ordered Hf0.5Zr0.5O2 (Pc), complex of an Al-on-Hf substitution and a Ti-on-Hf substitution (AlHf–TiHf), polar orthorhombic phase, Hf and Zr in alternate (001) planes, charge -2, spin 1/2, about C1 symmetry, nucleus: Ti with 6 O at 1.98 to 2.19 Å, part of the defect and with the most spin
functional: DFT-HSE06
remark: not checked against measurements
C_Q(⁴⁷Ti): 45.0 MHz
η: 0.32

β-Si3N4 (P63/m), C on Si's site next to Ti on Si's site, charge +1, spin 1/2, about C1 symmetry, nucleus: Ti with 4 N at 1.85 to 1.97 Å, part of the defect, 3.33 Å from the atom with the most spin
functional: DD-PBE0 on HSE06 geometries
remark: not checked against measurements
C_Q(⁴⁷Ti): 40.8 MHz

gallium arsenide, Ti-on-Ga substitution (TiGa), charge -1, spin 1, about Td symmetry, nucleus: Ti with 4 As at 2.54 Å, part of the defect and with the most spin
functional: DFT-HSE06
remark: not checked against measurements
C_Q(⁴⁷Ti): 0.00 MHz

tetragonal SrTiO3 (I4/mcm), Ni on Ti's site, charge -1, spin 1/2, about C1 symmetry, nucleus: Ti with 6 O at 1.84 to 2.04 Å, 3.88 Å from the atom with the most spin, mean of 2 alike
functional: r2SCAN on HSE06 geometries
remark: not checked against measurements; some of the distortion may be the host's own
C_Q(⁴⁷Ti): -16.5 MHz

rutile (titanium dioxide), Ni-on-Ti substitution (NiTi), charge +1, spin 1/2, about C1 symmetry, nucleus: Ti with 6 O at 1.80 to 2.19 Å, 2.19 Å from the atom with the most spin
functional: DD-PBE0 on HSE06 geometries
remark: not checked against measurements; this charge is never the stable one; the ground state is unsure
C_Q(⁴⁷Ti): 32.0 MHz

4H-silicon carbide (P63mc), complex of a S-on-C substitution and a Ti-on-Si substitution (SC–TiSi), 4H polytype, charge 0, spin 1, on the quasi-cubic site of C and the quasi-cubic site of Si, about C3v symmetry, nucleus: Ti with 4 C at 2.05 to 2.50 Å and 1 S at 2.31 Å, part of the defect and with the most spin
functional: r2SCAN on HSE06 geometries
remark: not checked against measurements
C_Q(⁴⁷Ti): 21.0 MHz

polar orthorhombic hafnium oxide (Pca21), complex of a Ti-on-Hf substitution and a Zr-on-Hf substitution (TiHf–ZrHf), charge +1, spin 1/2, about C1 symmetry, nucleus: Ti with 7 O at 1.88 to 2.27 Å, part of the defect, 2.15 Å from the atom with the most spin
functional: r2SCAN on HSE06 geometries
remark: not checked against measurements; a lower, rearranged state exists; the electron may be partly the host's own
C_Q(⁴⁷Ti): 31.0 MHz

α-quartz GeO2 (P3121), Ti on Ge's site, charge +1, spin 1/2, about C1 symmetry, nucleus: Ti with 4 O at 1.76 to 1.99 Å, part of the defect, 1.99 Å from the atom with the most spin
functional: r2SCAN on HSE06 geometries
remark: not checked against measurements; a lower, rearranged state exists
C_Q(⁴⁷Ti): 60.2 MHz